Simulation summary

Compound  Space group  System  Functional  Result
Nb₄SiTe₄  Pbam, no. 55  -  DFT (r2SCAN)  enthalpy of formation -0.7 eV atom⁻¹
KH (potassium hydride)  Fm3̄m, no. 225  -  hybrid DFT (HSE06)  computed lowest direct bandgap 4.50 eV
RbCo₃O₆  C2/m, no. 12  -  hybrid DFT (HSE06)  computed lowest direct bandgap 2.84 eV; ρ_calc 4.37 g/cm³; energy relative to the most stable decomposition products 42 meV atom⁻¹
MnTa₂O₆ (manganese tantalate)  P4₂/mnm, no. 136  -  r2SCAN+U  incompressibility 196 GPa
ZrV3O9  Cc  -  r2SCAN+U  computed lowest direct bandgap 0.76 eV
MgHgSe2  Pmn21  -  DFT (r2SCAN)  high-frequency dielectric constant ε∞ (r2SCAN) 6.72
CaMo₅O₈  P2₁/c, no. 14  -  DFT (r2SCAN)  ρ_calc 6.70 g/cm³; energy relative to the most stable decomposition products -53 meV atom⁻¹; cohesive energy per atom 5.92 eV atom⁻¹
tetradymite-type Hf₂PTe₂  R3̄m, no. 166  -  Eliashberg theory (on r2SCAN's linear response, with PBEsol's spin-orbit correction)  λ⟨ω²⟩ (r2SCAN, with any SOC correction) 128 meV²; ω_log 12.7 meV
La₃Al₂Sn₂  Immm, no. 71  -  r2SCAN+rVV10  enthalpy of formation -0.8 eV atom⁻¹
low-temperature monoclinic bismuth phosphate  -  element: O, hole: whole  r2SCAN, with a whole hole  energy of the first inflection in the oxygen K-edge XANES in the full core-hole (FCH) approximation 533.4 eV; position of the lowest-energy peak in the oxygen K-edge X-ray absorption spectrum calculated with a full 1s core hole 534.1 eV; O K-edge XANES first-peak cross section (full core hole) 0.964 Mb; photon energy of the most intense O 1s NEXAFS resonance with a full core hole 537.0 eV
thortveitite-type magnesium pyroarsenate  C2/m, no. 12  -  r2SCANh  computed energy gap 5.4 eV
shirokshinite (KNaMg₂Si₄O₁₀F₂)  -  -  hybrid DFT (HSE06)  computed energy gap 7.3 eV
NaTaO3  R-3c  -  B3LYP  ε∞ 4.42; min ω_opt(Γ) -90 cm^-1; frequency of the highest optical mode at the Γ point (LO–TO splitting included) 947 cm^-1
Cs₂HgSbBr₆(111)  Fm3̄m, no. 225  -  r2SCAN+rVV10  surface energy γ 0.1 J/m²
In₇AlAs₈  F4̄3m, no. 216  temperature: 900, carriers: electrons, doping: 19  DFT (r2SCAN)  polar optical phonon (POP) fraction of intrinsic electron scattering at 900 K 92 %; Fröhlich scattering rate for electrons in the pristine material at 900 K 23.3 per ps; electron deformation potential 6.6 eV; ε∞ (AMSET input) 12.0
Mg₃HgSe₄  P4̄3m, no. 215  -  phonons at Γ and the response to a field (r2SCAN+rVV10)  zero-frequency dielectric constant ε(0) given to AMSET 9.2; effective POP energy 21 meV